Computed values

[optB88-vdW on rev-vdW-DF2 geometries] bare tetragonal SrTiO3(001), SrO-ended, ordered monolayer of the sulfonic acid C12H26O3S (R-SO3H → RSO3* + H*, R = dodecyl, H* on a surface anion), 4.95 molecules per nm², 3 per cell (remark: not checked against measurements): reaction energy per molecule relative to the uncoated surface and gas-phase molecules (negative = favorable) = -4.00 eV
[ωB97X-D3(BJ)] gas-phase abstraction Sc(MeCp)3 + OH → Sc(cyclo[C(CH2)CHCHCHCH])(MeCp)2 + H2O: molar reaction entropy Δ_rS at T = 298 K and p = 1 bar = 6.4 J/(mol K), ZPE contribution to the enthalpy of reaction = -0.3 kJ/mol
[rev-vdW-DF2] CH3C(O)2CHC(CH)O* + O* -> CH3C(O)2CHC(C)O* + OH* on Ir (100) (remark: not checked against measurements): reaction energy relative to isolated adsorbed species, without coadsorbate interactions = -0.01 eV
[RPBE//rev-vdW-DF2] CH3N adsorbed on the Al/Cu-terminated (101) surface of θ-CuAl2 (remark: the same calculation in rev-vdW-DF2 missed its lab check): formation energy w.r.t. CH4(g) + NH3(g) + H2(g) = 0.89 eV
[rev-vdW-DF2] the transition state for diffusion of C into the stepped Rh(211) surface, 1.4 C atoms/nm², between its most stable site up to 2.15 Å deep and that 2.15 to 4.3 Å deep: height of C relative to the top atomic plane of the clean surface = -2.97 Å, C–Rh nearest-neighbour distance = 1.83 Å, C Bader charge = -0.38 e
[r2SCAN on r2SCAN+rVV10 geometries] amorphous-phase Nb2O5, reaction Nb-O + CH3OH → Nb-OCH3 + H-O of one molecule with one Nb-O bond, at one 2.15 Å bond picked as typical, with the attacked Nb bonded to 6 O, and the leaving O to 3 Nb at angles of 118° and 131° to the bond (remark: the same calculation in r2SCAN+rVV10 missed its lab check on reaction energies; a learned potential made the glass; other bonds change too; the search is unsure in glasses with a metal; the attacked bond doesn't fully break): ΔE_rxn (vs. free molecule + empty glass, negative = favourable) = 1.22 eV
[optB88-vdW//rev-vdW-DF2] the reaction CH3CH2I* → CH3CHI* + H* on Ru(0001) precovered with 9.8 CO per nm², 1.02 nm² cell (remark: the same calculation in rev-vdW-DF2 missed its lab check on clean surfaces' barriers; any barrier to entering the layer is left out; further bonds break past the saddle): E_TS − E(gas-phase reactant) = -0.05 eV
[transition-state theory on RPBE//r2SCAN+rVV10] 4H-SiC(000-1), with one H on each top C atom, etch step (*Si)3CH + HF(g) → (*Si)3CF + H2(g) (HF replacing H), 0.98 nm² cell (remark: r2SCAN+rVV10 missed its lab check on barriers; on the hexagonally stacked one of this polytype's two terraces): log10 of the elementary-step rate per free surface site in s⁻¹ from the gas at p = 1 Torr and T = 25 °C = -60.1, log10 of the elementary-step rate per free surface site in s⁻¹ from the gas at p = 1 Torr and T = 250 °C = -32.6, log10 of the elementary-step rate per free surface site in s⁻¹ from the gas at p = 1 Torr and T = 600 °C = -17.7
[r2SCAN+rVV10] MgCl2(10-14) surface, ligand transfer Cl* + Hacnac → acnac* + HCl (acnac = 4-iminopent-2-en-2-olate), which hands acnac to a top Mg atom (originally bonded to 5 Cl), 1.56 nm² cell (remark: this method missed its lab check on barriers; the product has a lower form): overall energy barrier, desorption included (largest energy rise from any state to any later state) = 2.10 eV
[r2SCAN] diffusion of the pair of substitutional W and a vacancy on Ni sites along the (011) twin boundary in MnP-type NiSi (remark: not checked against measurements): E_segr vs the same defect in bulk NiSi (<0 = bound) = -0.47 eV
[PBEsol on HSE06 geometries] beta-gallium oxide [C2/m], lithium-on-gallium substitution, charge -1, spin 1/2, on the Ga site with 4 O at a mean 1.84 Å, about Cs symmetry, nucleus: Ga with 4 O at 1.83 to 1.86 Å, 4.27 Å from the atom with the most spin (remark: the isotropic part lacks core polarization): gallium-69 contact hyperfine constant = -5.31 MHz, anisotropic part (A∥ − a_iso)/2 of the ⁶⁹Ga hyperfine interaction = 0.21 MHz
[r2SCAN molecular dynamics] MgO(100), initially bare, with O swapped for 2 F at 11.4 nm⁻², recoil ejection of MgF from the surface, kick along the outward normal to the group MgF as a whole with ligands that it shared with its neighbours, which has 4 Mg-F and 1 F-Mg bonds to the surface and whose Mg lies 0.45 Å below the highest atom, 1.41 nm² cell at 0 K, one trajectory after a recoil of 13.8 eV: force on MgF at 60.04 fs (positive back toward the surface) = 2.26 eV/Å, force on MgF at 74.71 fs (positive back toward the surface) = 1.85 eV/Å, force on MgF at 90.9 fs (positive back toward the surface) = 1.03 eV/Å, force on MgF at 110.11 fs (positive back toward the surface) = 0.42 eV/Å
[r2SCAN on HSE06 geometries] hafnon (hafnium silicate), antimony-on-hafnium substitution, charge -2, spin 1/2, about D2d symmetry, nucleus: Hf with 8 O at 2.03 to 2.39 Å, 3.64 Å from the atom with the most spin, mean of 4 alike (remark: this charge is never the stable one): integrated spin magnetization in the atom's Voronoi volume = 0.017 electrons
[B3LYP-D4/C-PCM] SiGe cluster Si(OH)3-Ge(SiH3)3, first transition state of aqueous Si-Ge bond oxidation by H2O2, 3 further explicit waters, etchant at 1 mol/L, multistep oxidation; at this point: Si-O forms and H transfer: r(Si–Ge_leaving) = 2.414 Å, imag. freq. (abs. value) = 507 cm⁻¹, bond-forming Si–O distance = 2.010 Å, bond angle between the attacking and departing groups = 83 °
[PBEsol] Ta substituting for Al at the Σ9 (221)[1-10] symmetric tilt grain boundary in CsCl-type NiAl, one solute atom per 0.74 nm² (remark: not checked against measurements): solute segregation energy to the energetically preferred site from a substitutional site in bulk NiAl (negative if bound) = -0.70 eV
[r2SCAN] added chlorine atom in amorphous W2C, mean over cells, without zero-point energy (remark: not checked against measurements; a most stable site has a host atom moved to another place, and a lower one may have been missed; a site's energy may be too low, if the glass itself settled; a learned potential made the glass): solution energy E_s per dissolved atom at the energetically preferred site, from Cl2 gas = 1.54 eV
[PBEsol] cobalt [Fm-3m], in tension along [100], other stresses relaxed: spacing of the Co-Co neighbours stretched most by the load at 12.5% strain in tension = 2.572 Å
[LAK on r2SCAN geometries] amorphous phase of In-Ga-Zn-O with 3:1:1 cation stoichiometry, O atom (neighbours Ga at 1.84 Å (which has 3 O), In at 2.10 Å (6 O), In at 2.17 Å (5 O); 3.07 Å from the defect) at an O vacancy with one H 2.9 Å away (charge 0; as H on metal; the missing O was bonded to 2 In, 1 Ga and 1 Zn; the metals nearest to the vacant site are Ga at 1.6 Å, In at 2.2 Å, In at 2.3 Å, Zn at 2.4 Å and Ga at 3.2 Å) (remark: not checked against measurements; a learned potential made the glass; the structure isn't a minimum in HSE06; it may ionize in a larger cell; this form is never the stable one in HSE06): oxygen-17 isotropic hyperfine coupling (HFC) = -43.6 MHz, ¹⁷O hyperfine tensor eigenvalue closest to zero = -33.3 MHz, ¹⁷O hyperfine principal value (intermediate in magnitude) = -33.5 MHz, largest-magnitude ¹⁷O A-tensor principal component = -64.0 MHz
[LAK on r2SCAN geometries] amorphous Ga-Zn oxide (Ga:Zn = 5:1), O atom (bonded to 4 Ga; 3.08 Å from the defect) at an O vacancy holding one H (charge -1; as H on metal; the missing O was bonded to 3 Ga; nearest metals Ga at 1.6 Å, Ga at 1.7 Å, Ga at 2.1 Å, Ga at 3.2 Å and Ga at 3.6 Å) (remark: such values missed their lab check; a learned potential made the glass; metals trap two of the electrons; the sign means little, as η is near 1): ¹⁷O quadrupolar coupling constant C_Q = -2.03 MHz
[r2SCAN] niobium nitride [Fm-3m], in biaxial tension in (100), equal strains in the plane, free along its normal (remark: in r2SCAN the structure is unstable, or nearly so, even before it's strained): in-plane normal stress in the [010] direction at the highest stress (tensile positive, compressive negative) = 39.6 GPa, tension-positive in-plane direct stress at right angles to [010] at the highest stress reached = 39.6 GPa, d_min(Nb–N) at peak stress (neighbor pairs of the unstrained lattice) = 2.09 Å, maximum Nb–N bond length at peak stress (bonds as defined in the unstrained crystal) = 2.51 Å
[ωB97X-D3(BJ)] gaseous ZrCl3(hfac)⁺, doublet, cation of: trichloro(hexafluoroacetylacetonato)zirconium: maximum bond angle θ(Cl-Zr-O) = 137 °, angle between two Zr–O bonds = 80 °
[r2SCAN + transition-state theory with a kT/h prefactor] near-interface Ge dangling bond (back bonds: 2 Ge, 1 O) in HfO2 on Ge(001), 0.4 Å into the Ge from interface 2, the lower (001) face of Ge against HfO2, total charge 0, reaction: Ge-H → bare Ge + H in a nearby bond (remark: one path at one site in one model; not checked against measurements): base-10 logarithm of the zero-point-corrected forward rate in s⁻¹ at 125 °C = -7.5, base-10 logarithm of the zero-point-corrected forward rate in s⁻¹ at 400 °C = 1.1, log10 of the ZPE-corrected reverse rate constant in s⁻¹ at 125 °C = 6.9, log10 of the ZPE-corrected reverse rate constant in s⁻¹ at 400 °C = 9.6
[HISS] an As dangling bond (backed by two Ga and one Al) near the interface of Al2O3 on As-terminated GaAs(001), 1.0 Å into the GaAs from interface 2, the lower As-terminated (001) face of GaAs against Al2O3, total charge 0, reaction: As-H + H2O → As-OH + H2 (remark: one path at one site in one model; more than one step, with one saddle converged; not checked against measurements): ΔE_TS relative to a lone neutral passivated DB and H2O gas = 2.86 eV
[HISS] hexagonal La2O3 [P-3m1], Ge on La's site, net spin 1 μB at charge 0 and 0 μB at charge -1, in a metastable form at charge -1 (remark: one charge is never the lowest (negative U); this method missed its lab check): acceptor ionization energy (0/-) = 3.47 eV, (0/-) thermodynamic transition level below the conduction band edge = 2.43 eV